compound, symmetry, system, theory, remark, result
rock-salt AgF, Fm-3m, electrons, r²SCAN + spin-orbit coupling, "The undoped crystal's own electrons and holes change the coefficient by 10 μV/K or more up to 10²⁰ per cm³ at 300 K, up to 10²⁰ at 600 K and up to 10²⁰ at 900 K, and the second set's often at heavier doping and lower temperature too. Those values, of which some even have their sign reversed, hang on the overlap, and on giving electrons and holes the same relaxation time. r2SCAN can close a real gap. HSE06 gives these bands a gap of 1.31 eV", "S (300 K, doping 1e+18 cm⁻³) 37 uV/K; S (300 K, doping 1e+19 cm⁻³) 29 uV/K; S (300 K, doping 1e+20 cm⁻³) -33 uV/K"
YCu2InO4, "P-3m1, No. 164", p-type transport, r²SCAN + spin-orbit coupling, "The undoped crystal's own electrons and holes change the coefficient by 10 μV/K or more up to 10¹⁸ per cm³ at 600 K and up to 10¹⁹ at 900 K, and the second set's often at heavier doping and lower temperature too. Those values, of which some even have their sign reversed, hang on the gap, and on giving electrons and holes the same relaxation time. r2SCAN usually makes a gap too narrow. HSE06 gives these bands a gap of 1.89 eV", "S (300 K, doping 1e+18 cm⁻³) 806 uV/K; S (300 K, doping 1e+19 cm⁻³) 608 uV/K; S (300 K, doping 1e+20 cm⁻³) 410 uV/K; S (300 K, doping 1e+21 cm⁻³) 214 uV/K"
Si2BAs, "I-42d, No. 122", p-type transport, r²SCAN + spin-orbit coupling, "The undoped crystal's own electrons and holes change the coefficient by 10 μV/K or more up to 10¹⁸ per cm³ at 300 K, up to 10¹⁹ at 600 K and up to 10²⁰ at 900 K, and the second set's often at heavier doping and lower temperature too. Those values hang on the gap, and on giving electrons and holes the same relaxation time. r2SCAN usually makes a gap too narrow. HSE06 gives these bands a gap of 0.58 eV", "S (300 K, doping 1e+18 cm⁻³) 417 uV/K; S (300 K, doping 1e+19 cm⁻³) 264 uV/K; S (300 K, doping 1e+20 cm⁻³) 122 uV/K; S (300 K, doping 1e+21 cm⁻³) 41 uV/K"
ZnIn2SnP4, I-42m, electrons, r²SCAN + spin-orbit coupling, -, "S (300 K, doping 1e+18 cm⁻³) -196 uV/K; S (300 K, doping 1e+19 cm⁻³) -66 uV/K; S (300 K, doping 1e+20 cm⁻³) -53 uV/K"
Sb8Se3S9, "P-1, No. 2", conduction-band electrons, r²SCAN + spin-orbit coupling, -, "S (300 K, doping 1e+18 cm⁻³) -526 uV/K; S (300 K, doping 1e+19 cm⁻³) -330 uV/K; S (300 K, doping 1e+20 cm⁻³) -145 uV/K; S (300 K, doping 1e+21 cm⁻³) -16 uV/K"
magnesium orthoarsenate (Mg3(AsO4)2), "P21/c, No. 14", conduction-band electrons, r²SCAN + spin-orbit coupling, -, "S (300 K, doping 1e+18 cm⁻³) -394 uV/K; S (300 K, doping 1e+19 cm⁻³) -204 uV/K; S (300 K, doping 1e+20 cm⁻³) -64 uV/K"
Zn5SeS4, "P3m1, No. 156", p-type transport, HSE06 + spin-orbit coupling, -, "S (300 K, doping 1e+18 cm⁻³) 379 uV/K; S (300 K, doping 1e+19 cm⁻³) 186 uV/K; S (300 K, doping 1e+20 cm⁻³) 71 uV/K; S (300 K, doping 1e+21 cm⁻³) 25 uV/K"
Al2SiSe, "I-42d, No. 122", p-type transport, r²SCAN + spin-orbit coupling, -, "S (300 K, doping 1e+18 cm⁻³) 616 uV/K; S (300 K, doping 1e+19 cm⁻³) 419 uV/K; S (300 K, doping 1e+20 cm⁻³) 230 uV/K; S (300 K, doping 1e+21 cm⁻³) 84 uV/K"
AlTaS4, "P2/m, No. 10", conduction-band electrons, r²SCAN + spin-orbit coupling, "The undoped crystal's own electrons and holes change the coefficient by 10 μV/K or more up to 10¹⁸ per cm³ at 300 K, up to 10¹⁹ at 600 K and up to 10²⁰ at 900 K, and the second set's often at heavier doping and lower temperature too. Those values hang on the gap, and on giving electrons and holes the same relaxation time. r2SCAN usually makes a gap too narrow. HSE06 gives these bands a gap of 0.55 eV", "S (300 K, doping 1e+18 cm⁻³) -380 uV/K; S (300 K, doping 1e+19 cm⁻³) -284 uV/K; S (300 K, doping 1e+20 cm⁻³) -122 uV/K; S (300 K, doping 1e+21 cm⁻³) -28 uV/K"
scandium thiophosphate (ScPS4), "P-1, No. 2", conduction-band electrons, HSE06 + spin-orbit coupling, -, "S (300 K, doping 1e+18 cm⁻³) -573 uV/K; S (300 K, doping 1e+19 cm⁻³) -376 uV/K; S (300 K, doping 1e+20 cm⁻³) -186 uV/K; S (300 K, doping 1e+21 cm⁻³) -41 uV/K"
Ge3Si13, P1, electrons, r²SCAN + spin-orbit coupling, "The undoped crystal's own electrons and holes change the coefficient by 10 μV/K or more up to 10¹⁹ per cm³ at 900 K, and the second set's often at heavier doping and lower temperature too. Those values hang on the gap, and on giving electrons and holes the same relaxation time. r2SCAN usually makes a gap too narrow. HSE06 gives these bands a gap of 1.07 eV", "S (300 K, doping 1e+18 cm⁻³) -504 uV/K; S (300 K, doping 1e+19 cm⁻³) -308 uV/K; S (300 K, doping 1e+20 cm⁻³) -128 uV/K; S (300 K, doping 1e+21 cm⁻³) -38 uV/K"
Cu2BeSiTe4, I-42m, electrons, r²SCAN + spin-orbit coupling, "The undoped crystal's own electrons and holes change the coefficient by 10 μV/K or more up to 10¹⁸ per cm³ at 300 K, up to 10¹⁹ at 600 K and up to 10²⁰ at 900 K, and the second set's often at heavier doping and lower temperature too. Those values hang on the gap, and on giving electrons and holes the same relaxation time. r2SCAN usually makes a gap too narrow. HSE06 gives these bands a gap of 0.64 eV", "S (300 K, doping 1e+18 cm⁻³) -350 uV/K; S (300 K, doping 1e+19 cm⁻³) -203 uV/K; S (300 K, doping 1e+20 cm⁻³) -69 uV/K; S (300 K, doping 1e+21 cm⁻³) -49 uV/K"
YWN3, Ama2, holes, r²SCAN + spin-orbit coupling, -, "S (300 K, doping 1e+18 cm⁻³) 673 uV/K; S (300 K, doping 1e+19 cm⁻³) 475 uV/K; S (300 K, doping 1e+20 cm⁻³) 283 uV/K; S (300 K, doping 1e+21 cm⁻³) 118 uV/K"
Cu2ZnSiTe2Se2, C2, holes, r²SCAN + spin-orbit coupling, "The undoped crystal's own electrons and holes change the coefficient by 10 μV/K or more up to 10¹⁸ per cm³ at 600 K and up to 10¹⁹ at 900 K, and the second set's often at heavier doping and lower temperature too. Those values, of which some even have their sign reversed, hang on the gap, and on giving electrons and holes the same relaxation time. r2SCAN usually makes a gap too narrow. HSE06 gives these bands a gap of 1.24 eV", "S (300 K, doping 1e+18 cm⁻³) 452 uV/K; S (300 K, doping 1e+19 cm⁻³) 271 uV/K; S (300 K, doping 1e+20 cm⁻³) 133 uV/K; S (300 K, doping 1e+21 cm⁻³) 56 uV/K"
half-Heusler DyNiSb, -, p-type transport, HSE06, -, "S (300 K, doping 1e+18 cm⁻³) 445 uV/K; S (300 K, doping 1e+19 cm⁻³) 251 uV/K; S (300 K, doping 1e+20 cm⁻³) 91 uV/K; S (300 K, doping 1e+21 cm⁻³) 23 uV/K"
SrCaHf2O6, Imm2, holes, HSE06 + spin-orbit coupling, -, "S (300 K, doping 1e+18 cm⁻³) 627 uV/K; S (300 K, doping 1e+19 cm⁻³) 433 uV/K; S (300 K, doping 1e+20 cm⁻³) 261 uV/K; S (300 K, doping 1e+21 cm⁻³) 128 uV/K"
Sr3Ga3SbSi2O14, "P321, No. 150", conduction-band electrons, HSE06 + spin-orbit coupling, -, "S (300 K, doping 1e+18 cm⁻³) -386 uV/K; S (300 K, doping 1e+19 cm⁻³) -197 uV/K; S (300 K, doping 1e+20 cm⁻³) -61 uV/K"
K2NiAs2, "Cmcm, No. 63", p-type transport, r²SCAN + spin-orbit coupling, "The undoped crystal's own electrons and holes change the coefficient by 10 μV/K or more up to 10¹⁸ per cm³ at 300 K, up to 10²⁰ at 600 K and up to 10²⁰ at 900 K, and the second set's often at heavier doping and lower temperature too. Those values, of which some even have their sign reversed, hang on the gap, and on giving electrons and holes the same relaxation time. r2SCAN usually makes a gap too narrow. HSE06 gives these bands a gap of 1.41 eV", "S (300 K, doping 1e+18 cm⁻³) 529 uV/K; S (300 K, doping 1e+19 cm⁻³) 490 uV/K; S (300 K, doping 1e+20 cm⁻³) 292 uV/K; S (300 K, doping 1e+21 cm⁻³) 77 uV/K"
YMoB4, Pbam, electrons, HSE06 + spin-orbit coupling, -, "S (300 K, doping 1e+18 cm⁻³) -562 uV/K; S (300 K, doping 1e+19 cm⁻³) -367 uV/K; S (300 K, doping 1e+20 cm⁻³) -189 uV/K; S (300 K, doping 1e+21 cm⁻³) -68 uV/K"
LaZnPO, "P4/nmm, No. 129", conduction-band electrons, HSE06 + spin-orbit coupling, -, "S (300 K, doping 1e+18 cm⁻³) -348 uV/K; S (300 K, doping 1e+19 cm⁻³) -164 uV/K; S (300 K, doping 1e+20 cm⁻³) -48 uV/K"
HgGeSe, "Pmn21, No. 31", conduction-band electrons, r²SCAN + spin-orbit coupling, "The undoped crystal's own electrons and holes change the coefficient by 10 μV/K or more up to 10¹⁹ per cm³ at 600 K and up to 10¹⁹ at 900 K, and the second set's often at heavier doping and lower temperature too. Those values hang on the gap, and on giving electrons and holes the same relaxation time. r2SCAN usually makes a gap too narrow. HSE06 gives these bands a gap of 0.45 eV", "S (300 K, doping 1e+18 cm⁻³) -423 uV/K; S (300 K, doping 1e+19 cm⁻³) -229 uV/K; S (300 K, doping 1e+20 cm⁻³) -71 uV/K; S (300 K, doping 1e+21 cm⁻³) -30 uV/K"
CaMgGe, "Pnma, No. 62", p-type transport, r²SCAN + spin-orbit coupling, "The undoped crystal's own electrons and holes change the coefficient by 10 μV/K or more up to 10¹⁸ per cm³ at 300 K, up to 10¹⁹ at 600 K and up to 10²⁰ at 900 K, and the second set's often at heavier doping and lower temperature too. Those values, of which some even have their sign reversed, hang on the gap, and on giving electrons and holes the same relaxation time. r2SCAN usually makes a gap too narrow. HSE06 gives these bands a gap of 0.27 eV", "S (300 K, doping 1e+18 cm⁻³) 251 uV/K; S (300 K, doping 1e+19 cm⁻³) 174 uV/K; S (300 K, doping 1e+20 cm⁻³) 81 uV/K; S (300 K, doping 1e+21 cm⁻³) 35 uV/K"
BaMg2Al2N4, "Cm, No. 8", conduction-band electrons, HSE06 + spin-orbit coupling, -, "S (300 K, doping 1e+18 cm⁻³) -499 uV/K; S (300 K, doping 1e+19 cm⁻³) -303 uV/K; S (300 K, doping 1e+20 cm⁻³) -128 uV/K; S (300 K, doping 1e+21 cm⁻³) -38 uV/K"
Ag3InGa2Se6, "I-4, No. 82", p-type transport, r²SCAN + spin-orbit coupling, "The undoped crystal's own electrons and holes change the coefficient by 10 μV/K or more up to 10¹⁹ per cm³ at 900 K, and the second set's often at heavier doping and lower temperature too. Those values, of which some even have their sign reversed, hang on the gap, and on giving electrons and holes the same relaxation time. r2SCAN usually makes a gap too narrow. HSE06 gives these bands a gap of 1.21 eV", "S (300 K, doping 1e+18 cm⁻³) 450 uV/K; S (300 K, doping 1e+19 cm⁻³) 264 uV/K; S (300 K, doping 1e+20 cm⁻³) 126 uV/K; S (300 K, doping 1e+21 cm⁻³) 54 uV/K"
cubic perovskite PZO, -, p-type transport, r²SCAN + spin-orbit coupling, -, "S (300 K, doping 1e+18 cm⁻³) 758 uV/K; S (300 K, doping 1e+19 cm⁻³) 559 uV/K; S (300 K, doping 1e+20 cm⁻³) 362 uV/K; S (300 K, doping 1e+21 cm⁻³) 168 uV/K"
BiInS, "C2/m, No. 12", p-type transport, HSE06 + spin-orbit coupling, -, "S (300 K, doping 1e+18 cm⁻³) 460 uV/K; S (300 K, doping 1e+19 cm⁻³) 270 uV/K; S (300 K, doping 1e+20 cm⁻³) 112 uV/K; S (300 K, doping 1e+21 cm⁻³) 17 uV/K"
LaMgB3O7, Cmme, electrons, r²SCAN + spin-orbit coupling, -, "S (300 K, doping 1e+18 cm⁻³) -721 uV/K; S (300 K, doping 1e+19 cm⁻³) -522 uV/K; S (300 K, doping 1e+20 cm⁻³) -324 uV/K; S (300 K, doping 1e+21 cm⁻³) -125 uV/K"
cesium hexafluoroarsenate (CsAsF6), "R-3, No. 148", p-type transport, r²SCAN + spin-orbit coupling, "The holes are so heavy that they may hop rather than move in bands, which the calculation assumes", "S (300 K, doping 1e+18 cm⁻³) 892 uV/K; S (300 K, doping 1e+19 cm⁻³) 694 uV/K; S (300 K, doping 1e+20 cm⁻³) 495 uV/K; S (300 K, doping 1e+21 cm⁻³) 297 uV/K"
Ba2AuN, R-3m, holes, r²SCAN + spin-orbit coupling, "The undoped crystal's own electrons and holes change the coefficient by 10 μV/K or more up to 10¹⁸ per cm³ at 600 K and up to 10¹⁹ at 900 K, and the second set's often at heavier doping and lower temperature too. Those values, of which some even have their sign reversed, hang on the gap, and on giving electrons and holes the same relaxation time. r2SCAN usually makes a gap too narrow. HSE06 gives these bands a gap of 0.93 eV", "S (300 K, doping 1e+18 cm⁻³) 660 uV/K; S (300 K, doping 1e+19 cm⁻³) 462 uV/K; S (300 K, doping 1e+20 cm⁻³) 270 uV/K; S (300 K, doping 1e+21 cm⁻³) 101 uV/K"
SrCa2SbN, "P4/mmm, No. 123", p-type transport, HSE06 + spin-orbit coupling, -, "S (300 K, doping 1e+18 cm⁻³) 383 uV/K; S (300 K, doping 1e+19 cm⁻³) 194 uV/K; S (300 K, doping 1e+20 cm⁻³) 60 uV/K"
TaNiTe5, Cmcm, electrons, r²SCAN + spin-orbit coupling, "The undoped crystal's own electrons and holes change the coefficient by 10 μV/K or more up to 10²⁰ per cm³ at 300 K, up to 10²⁰ at 600 K and up to 10²¹ at 900 K, and the second set's often at heavier doping and lower temperature too. Those values hang on the overlap, and on giving electrons and holes the same relaxation time. r2SCAN can close a real gap. HSE06 gives these bands no gap", "S (300 K, doping 1e+18 cm⁻³) -1 uV/K; S (300 K, doping 1e+19 cm⁻³) -1 uV/K; S (300 K, doping 1e+20 cm⁻³) -1 uV/K; S (300 K, doping 1e+21 cm⁻³) 1 uV/K"
Pb2HgO2Cl2, "C2/m, No. 12", p-type transport, HSE06 + spin-orbit coupling, -, "S (300 K, doping 1e+18 cm⁻³) 483 uV/K; S (300 K, doping 1e+19 cm⁻³) 289 uV/K; S (300 K, doping 1e+20 cm⁻³) 122 uV/K; S (300 K, doping 1e+21 cm⁻³) 45 uV/K"